DFT results

Calculations on an ordered monolayer of the alcohol C10H5F17O (R-OH → RO* + ½ H2, R = 1H,1H,2H,2H-perfluorodecyl) on bare Al(111) surface (coverage 3.63 molecules nm⁻², 1 per surface cell) with optB88-vdW on rev-vdW-DF2 geometries (remark: not checked against measurements; a thicker slab binds a little more weakly) yield a monolayer formation energy per molecule from the uncoated substrate and the vapor (negative values favorable) of -2.23 eV.
Calculations on an ordered monolayer of the carboxylic acid C8H8O2 (R-COOH → RCOO* + ½ H2, R = benzyl) on bare Ta(110) (5.21 molecules per nm², 2 per cell) with optB88-vdW on rev-vdW-DF2 geometries (remark: not checked against measurements; a carboxylate has bent over, and binds through its carbon too) yield a monolayer formation energy per molecule from the uncoated substrate and the vapor (negative values favorable) of -3.38 eV.
Calculations on an ordered monolayer of the sulfonic acid C10H5F17O3S (R-SO3H → RSO3* + H*, R = 1H,1H,2H,2H-perfluorodecyl, H* on a surface anion) on clean wurtzite ZnO(10-10) (coverage 2.98 molecules nm⁻², 1 per surface cell) with r2SCAN+rVV10 on rev-vdW-DF2 geometries (remark: not checked against measurements) yield a monolayer formation energy per molecule from the uncoated substrate and the vapor (negative values favorable) of -3.84 eV.
With optB88-vdW on rev-vdW-DF2 geometries, we obtain for an ordered monolayer of the carboxylic acid C9H18O2 (R-COOH → RCOO* + ½ H2, R = octyl) on bare Ir(111) surface (coverage 3.93 molecules nm⁻², 1 per surface cell) (remark: not checked against measurements; a thicker slab probably binds a little more strongly) a monolayer formation energy per molecule from the uncoated substrate and the vapor (negative values favorable) of -1.68 eV.
With rev-vdW-DF2, we obtain for an ordered monolayer of the thiol C2H6S (R-SH → RS* + H*, R = ethyl, H* on a surface anion) on clean rutile TiO2(110) (coverage 5.23 molecules nm⁻², 2 per surface cell) (remark: not checked against measurements; sensitive to the slab's thickness; not every molecule is bonded to the surface; protons moved, so the layer isn't quite the equation's product) a monolayer formation energy per molecule from the uncoated substrate and the vapor (negative values favorable) of -0.76 eV and a reaction energy per unit area relative to the uncoated surface and gas-phase molecules (negative = favorable) of -3.9 eV/nm².
With r2SCAN+rVV10 on rev-vdW-DF2 geometries, we obtain for an ordered monolayer of the phosphonic acid C11H23O3P (R-PO(OH)2 → RPO3H* + ½ H2, R = undec-10-enyl) on bare Au(111) surface (coverage 4.58 molecules nm⁻², 1 per surface cell) (remark: not checked against measurements; without the herringbone reconstruction) a monolayer formation energy per molecule from the uncoated substrate and the vapor (negative values favorable) of -1.44 eV and a φ (uncoated substrate) of 5.25 eV.
Calculations on an ordered monolayer of the alcohol C10H5F17O (R-OH → RO* + H*, R = 1H,1H,2H,2H-perfluorodecyl, H* on a surface anion) on uncoated AlN(10-10) substrate (coverage 2.16 molecules nm⁻², 1 per surface cell) with BEEF-vdW on rev-vdW-DF2 geometries (remark: not checked against measurements) yield a monolayer formation energy per molecule from the uncoated substrate and the vapor (negative values favorable) of -3.74 eV.
Calculations on an ordered monolayer of the phosphonic acid C2H7O3P (R-PO(OH)2 → RPO3H* + H*, R = ethyl, H* on a surface anion) on bare GaN(10-10) (3.04 molecules per nm², 1 per cell) with r2SCAN+rVV10 on rev-vdW-DF2 geometries (remark: not checked against measurements; protons moved, so the layer isn't quite the equation's product) yield a monolayer formation energy per molecule from the uncoated substrate and the vapor (negative values favorable) of -5.77 eV.